Simulation summary

β-phase Ga$_{2}$O$_{3}$ (010) facet with a hydroxyl layer of 5.8 terminally bound and 5.8 bridge-bonded OH per nm², C atom (in C6H6N; bonded to H and 2 C; one of 5 alike) of the adsorbed product of the step OH* + aniline → NHPh* + H2O, coverage 0.73 per nm² by PBEsol ΔSCF on r2SCAN+rVV10 geometries (remark: not checked against measurements; the product may have lower forms) => core-level C 1s binding-energy shift (relative to C bonded to H and 2 C in gaseous aniline, C-C 1.39 to 1.40 Å) -1.21 eV